Task: estimate the HSE result for a pristine In–O bond near the a-SiO2/a-InGaZnO4 interface (structural model 2) (0.4 Å into the amorphous SiO2 from interface 1, total charge 0, reaction: among the atoms of In-O + H2, a step that breaks H-H and forms In-H and O-H) (remark: one path at one site in one model; a more direct path may be much lower; not checked against measurements).
Answer: forward barrier 1.57 eV and reverse barrier 0.33 eV

Q: What does r2SCAN+rVV10 give for La-doped wurtzite GaN with La on 33.3% of cation sites ((0001) film, +1% biaxial strain, Ga32La16N48 SQS cell, homogeneous polarization switching via the h-BN-like structure)?
A: The volume per cation site (at the transition state) is 30.23 Å³, the c/a ratio (at the transition state) is 1.677 and the theoretical band gap (at the transition state) is 1.10 eV.

Task: estimate the RPBE//r2SCAN+rVV10 result for the reaction NH3(g) + H* → NH2* + H2(g) (exchange with a surface group; the molecule's H atom bonds to the surface group's H atom, and the rest of the molecule stays on the surface) at a surface Ga atom on otherwise uncovered (11-20) surface of GaN (1.14 nm² supercell) (remark: not checked against measurements).
Answer: adsorption energy before reaction (negative if bound) -1.22 eV, reaction energy (from the separated reactants to the separated products) 0.10 eV, reaction energy (from the separated reactants to the adsorbed products, before desorption) 0.30 eV and desorption energy of the gaseous product -0.19 eV

Q: What does scalar-relativistic CCSD(T) give for an isolated pair of neutral Al and Sb atoms (lowest electronic state found, classical scattering by the repulsive part of the potential, by centre-of-mass energy) (remark: not checked against measurements)?
A: The momentum-transfer cross section (at 100 eV) is 3.87 Å², the momentum-transfer cross section (at 300 eV) is 2.33 Å² and the momentum-transfer cross section (at 1000 eV) is 1.20 Å².

Task: estimate the ωB97M-V//ωB97X-D3(BJ) result for gaseous Ga(O2CH) (name: (formato)gallium).
Answer: Ga 4p share of the extra electron's orbital in the rearranged anion 97 % and root-mean-square radius of the extra electron's orbital in the rearranged anion 2.5 Å

Task: estimate the r²SCAN result for an O atom (bonded to 1 In and 2 Ga; 2.72 Å from the defect) at interstitial H (charge +1; as a hydroxyl; nearest metals In at 2.7 Å, In at 2.7 Å, Ga at 2.9 Å, In at 3.6 Å and Ga at 4.0 Å) in a-InGaZnO4 at a low density of 5.53 g/cm³ (remark: such values missed their lab check; a learned potential made the glass).
Answer: quadrupole coupling C_Q of ¹⁷O -5.00 MHz and field-gradient asymmetry η 0.87

Q: What does transition-state theory on rev-vdW-DF2//r2SCAN+rVV10 (no better than guessing on published processes) give for the initial uptake of bis(tert-butylimido)bis(dimethylamido)molybdenum after the inhibitor butanal (100 Pa; a layer with a one-molecule gap in each cell wherever it stays) on bare Mo(110) vs. a-SiO2 (4.1 OH/nm²) (precursor gas at 10 Pa) (remark: this method missed its lab check on sticking probabilities; first steps on ideal surfaces, not a film's selectivity; one patch of a glass that a learned potential made; the slab has a lower form; this approach missed its lab check on selectivity; uptake on Mo(110) may be too low; uptake on SiO2 may be too high)?
A: The log10 of the uptake rate on Mo(110) over that on SiO2 (150 °C) is -67.3, the log10 of the uptake rate on Mo(110) over that on SiO2 (250 °C) is -56.6 and the log10 of the uptake rate on Mo(110) over that on SiO2 (350 °C) is -49.3.

Q: What does optB88-vdW//rev-vdW-DF2 give for the dissociation of adsorbed CHNH2 into adsorbed CHNH and H on Pt(111) (remark: the same calculation in rev-vdW-DF2 missed its lab check)?
A: The activation barrier from the adsorbed reactant is 0.99 eV.

Q: What does RPBE//rev-vdW-DF2 give for the Al(CH2CHCH2)(C2H5)2 adsorbate on the Al/Ir-terminated IrAl(110) facet (remark: the same calculation in rev-vdW-DF2 missed its lab check)?
A: The adsorption energy (negative if bound) is -1.14 eV and the formation energy (against Al(s), CH4(g) and H2(g)) is 5.81 eV.

Task: estimate the a collision-limit estimate on ωB97M-V//PBE0-D3(BJ) with Lindemann falloff result for the gas-phase reaction WOBr3 → WOBr2 + Br (remark: not checked against measurements; a ground state's spin is unsure).
Answer: log10 of an upper bound on the rate constant in s⁻¹ (300 °C, in 100 Pa of N2) -10.6

Q: What does DFT-LDA give for halite-type Al0.67Sc0.33N with gallium replacing 25% of the host cations (zero pressure, one Al20Sc16Ga12N48 SQS)?
A: The lattice constant a is 4.215 Å.

Task: estimate the harmonic transition-state theory on optB88-vdW//rev-vdW-DF2 result for the reaction HI* → H* + I* on Al-terminated Al3Ti(110) (remark: the same calculation in rev-vdW-DF2 missed its lab check on barriers; the saddle has no imaginary mode on a rigid slab).
Answer: log10 of the forward rate constant in s⁻¹ (200 °C) 12.4, log10 of the forward rate constant in s⁻¹ (300 °C) 12.3, log10 of the forward rate constant in s⁻¹ (400 °C) 12.3, log10 of the backward rate constant in s⁻¹ (300 °C, per site at unit coverages) 0.7 and log10 of the reaction probability per collision from the gas (300 °C) -0.1

Q: What does HSE give for a missing N atom next to O-site F in sinoite (Si2N2O) (charge -1, spin 1/2, about C1 symmetry, nucleus: F with 1 Si at 1.68 Å, part of the defect, 1.68 Å from the atom with the most spin)?
A: The net spin on the atom (in its Voronoi cell) is 0.018 electrons, the net s spin on the atom (in its PAW sphere) is 0.001 electrons and the net p spin on the atom (in its PAW sphere) is 0.006 electrons.

Q: What does B3LYP-D4/C-PCM give for intermediate 2 of the aqueous Si(NH2)3-NH2 + OH⁻ reaction (silicon nitride cluster model, Si–N cleavage) (3 further explicit waters, etchant at 1 mol/L, associative path; at this point: adduct)?
A: The Si-N distance (bond to the leaving group) is 2.217 Å, the Si-O distance (new bond) is 1.704 Å and the angle between the new bond and the bond to the leaving group is 179 degrees.

Q: What does rev-vdW-DF2 give for H adatom on clean Ru(0001) (coverage of 0.99 × 10¹⁴ cm⁻²) (remark: the same calculation in r2SCAN+rVV10 missed its lab check)?
A: The adsorption energy (negative if bound) is -3.05 eV and the adsorption energy (against half a free H2 molecule) is -0.62 eV.

Q: What does rev-vdW-DF2//r2SCAN+rVV10 give for the reaction Mo(PhEt)2 → C16H19Mo* + H* (by C-H scission; Mo(PhEt)2 = bis(ethylbenzene)molybdenum) at a full inhibitor layer of acetylacetone (enol) (bound by Hacac → C5H7O2* + ½ H2; 2.7 per nm²), less one molecule per cell, on bare W(110) (1.48 nm² cell) (remark: not checked against measurements)?
A: The transition-state energy (relative to the separated reactants) is -0.68 eV, the activation barrier (from the adsorbed state) is 0.02 eV, the shift of the transition-state energy by the inhibitor (inhibited less uninhibited surface, each at its best site) is 2.56 eV and the reaction energy (from the separated reactants to the adsorbed products) is -1.72 eV.

Task: estimate the GGA-PBEsol result for atomic Ru adsorbed on the Al-terminated (001) facet of Ru2Al3 (structure type Os2Al3) (bulk-terminated, minimum-surface-energy termination) (remark: the same calculation in r2SCAN missed its lab check on pure metals' adatoms; uses lower magnetic states in which it wasn't relaxed).
Answer: migration barrier 1.49 eV and activation energy of diffusion, formation plus migration (stoichiometric crystal at 300 °C) 3.82 eV

Q: What does PBEsol on HSE06 geometries give for a vacancy of Si in ZrSiO4 (I41/amd) (charge -1, spin 1/2, about C1 symmetry, nucleus: Zr with 8 O at 1.98 to 2.39 Å, 3.21 Å from the atom with the most spin) (remark: the state is in doubt)?
A: The quadrupole coupling eQVzz/h of ⁹¹Zr is 28.0 MHz and the net spin on the atom (in its Voronoi cell) is -0.002 electrons.

Task: estimate the LAK result for LuGa3 (Pm-3m) (r2SCAN structure).
Answer: ballistic conductance per area (across the (001) plane) 0.813 ×10¹⁵ S/m², ballistic conductance per area (across the (110) plane) 0.813 ×10¹⁵ S/m² and ballistic conductance per area (across the (111) plane) 0.797 ×10¹⁵ S/m²

Q: What does LC-ωPBE-D3(BJ)/SMD//B3LYP-D4 give for the aqueous Ga(OH)2(H2O)-PH2 + HCl reaction (Ga–P cleavage, GaP cluster model) (via initial addition of the incoming ligand to the metal, 1 M etchant as a preformed complex, 3 added explicit waters) (remark: this method missed its lab check; the metal has fewer neighbors than in many solids, so may react far more easily than its film; the metal may hold too few waters; ωB97M-V's barriers on metals are below measured ones)?
A: The Gibbs energy barrier at 25 °C (largest rise from the reactants or any minimum reached first) is 61.2 kJ/mol and the log10 of the Eyring rate per bond in s⁻¹ (25 °C, 1 mol/L of preassociated etchant) is 2.1.

Task: estimate the scalar-relativistic r2SCAN result for an isolated Mg⁰–Ga⁰ atom pair (interaction energy as a fraction of the bare internuclear repulsion, lowest state identified) (remark: not checked against measurements).
Answer: screening function (1.8 Å apart) 0.00112, screening function (2 Å apart) 0.000546, screening function (2.2 Å apart) 0.000122, screening function (2.4 Å apart) -0.000124 and screening function (2.6 Å apart) -0.000250

Task: estimate the GGA-PBEsol result for polar orthorhombic (Pca21) ZrO2 with Ti on 3.12% of the cation sites (stress-free, one quasi-random Zr31TiO64 cell, uniform polarization reversal through the tetragonal structure) (remark: the same calculation in r2SCAN+rVV10 missed its lab check; real films switch at far lower fields).
Answer: intrinsic coercive field from the path's steepest slope (forward) 10.0 MV/cm and intrinsic coercive field from the path's steepest slope (backward) 10.0 MV/cm

Q: What does PBEsol (partly with r2SCAN force constants) + T-matrix and Boltzmann transport give for Si-site Rh in 4H-SiC (4H structure, h site of the Si sublattice, defect charge +1, 1 × 10^20 defects per cm³, scattering by free carriers omitted) (remark: the same calculation in r2SCAN missed its lab check on dopants that give free carriers; the defect's scattering is probably a little low; from a small supercell, whose images affect the defect strongly)?
A: The mean phonon-defect scattering rate (2 THz) is 1.1 ns⁻¹, the mean phonon-defect scattering rate (3 THz) is 13 ns⁻¹, the mean phonon-defect scattering rate (4 THz) is 380 ns⁻¹, the mean phonon-defect scattering rate (6 THz) is 81 ns⁻¹, the mean phonon-defect scattering rate (8 THz) is 70 ns⁻¹ and the mean phonon-defect scattering rate (12 THz) is 86 ns⁻¹.

Q: What does rev-vdW-DF2 with HSE06 band edges give for Cl on O's site in YAG (Y3Al5O12) (Ia-3d) (with the pure elements as reservoirs) (remark: not converged with the cell's size; not checked against measurements)?
A: The formation energy with Fermi level in mid gap is 3.80 eV and the most stable charge with Fermi level in mid gap is 1 e.

Task: estimate the ωB97M-V/SMD//B3LYP-D4 result for Si–N bond cleavage by HF together with H3O⁺ in the silicon nitride cluster model Si(OH)3-NHSiF3 in aqueous solution (microsolvated by 3 additional H2O, c(preassociated etchant) = 1 mol/L, associative path) (remark: this method missed its lab check).
Answer: Gibbs energy of the fourth transition state relative to the separated reactants (Si-N breaks and H transfer, 25 °C) 19.1 kJ/mol and Gibbs energy of the product complex relative to the separated reactants (25 °C) -25.8 kJ/mol

Q: What does PBEsol + Boltzmann transport give for pristine Si-terminated (101) surface of MnP-type NiSi (cut with its top layer 0.63 Å above the next (Si) layer, termination variant 1, primitive surface cell) (remark: the same calculation in r2SCAN missed its lab check on pure metals)?
A: The diffuseness 1 - p of electron scattering (share of drift momentum lost, 0 if specular) is 0.436, the added resistivity times thickness per surface of a thick film (averaged over current directions) is 11.62 μΩ cm nm, the added resistivity times thickness per surface of a thick film (current along [010]) is 9.25 μΩ cm nm, the added resistivity times thickness per surface of a thick film (current along [10-1]) is 14.00 μΩ cm nm, the diffuseness 1 - p of electron scattering (share of drift momentum lost, 0 if specular) (before relaxation) is 0.430 and the added resistivity times thickness per surface of a thick film (if it were fully diffuse) is 26.63 μΩ cm nm.

Task: estimate the r²SCAN result for tellurium impurity at the CSL Σ5 (310)[001] symmetric tilt boundary in fcc silver (Γ = 1/1.07 atoms/nm²) (remark: only its sign was checked against measurements).
Answer: Rice-Wang change in the work of separation per solute atom (negative if embrittling) (solute at its most stable site on either fracture surface) -1.19 eV and change in the work of separation per area (solute at its most stable site on either fracture surface) -0.18 J/m²

Task: estimate the r2SCAN+rVV10 result for the perovskite phase of LaYbO3 (stress-free Pnma crystal, a ≤ b ≤ c along the pseudocubic cell edges) (remark: this method missed its lab check).
Answer: soft-mode frequency along a 129 cm-1, soft-mode frequency along b 129 cm-1, soft-mode frequency along c 87 cm-1, soft-mode share of the ionic permittivity along a 0.21, soft-mode share of the ionic permittivity along b 0.21 and soft-mode share of the ionic permittivity along c 0.44

Task: estimate the B2GP-PLYP-D3(BJ)//ωB97X-D3(BJ) result for dissociative ionization of gaseous AsOCl into AsCl + O⁺ + 2 e⁻ by electron impact (remark: not checked against measurements).
Answer: thermochemical threshold energy at 0 K 18.84 eV

Task: estimate the transition-state theory on rev-vdW-DF2//r2SCAN+rVV10 result for methoxo(methyl)bis(methylcyclopentadienyl)hafnium adsorbed on a full inhibitor layer of acetylacetone (enol) (bound by Hacac → C5H7O2* + ½ H2; 2.7 per nm²), less one molecule per cell, on bare (111) face of copper (1.48 nm² slab cell, gas phase at 10 Pa) (remark: not checked against measurements; with estimated vibrations).
Answer: log10 of the equilibrium fractional coverage by the intact molecule, ignoring reactions (250 °C) -6.4

Q: What does r²SCAN give for polar orthorhombic (Pca21) ZrO2 with S on 3.12% of the anion sites (σ = 0, Zr32O62S2 simulation cell, monodomain, direction 1 = longest axis, direction 3 = +P defined from the fluorite structure) (remark: not checked against measurements)?
A: The elastic constant C11 is 349 GPa, the elastic constant C22 is 351 GPa, the elastic constant C33 is 339 GPa, the elastic constant C23 is 120 GPa, the elastic constant C13 is 99 GPa and the elastic constant C12 is 142 GPa.

Q: What does RPBE//r2SCAN+rVV10 give for the reaction 1/2 F2(g) → F(surface) on initially bare Al(100), after adsorbing 0.8 F per nm² (1.27 nm² cell) (remark: r2SCAN+rVV10 missed its lab check)?
A: The mean reaction energy (from zero up to this coverage) is -3.85 eV.